- KAgGeO3 (space group C2/c): DFT (PBEsol) electron band mass 0.36 m_0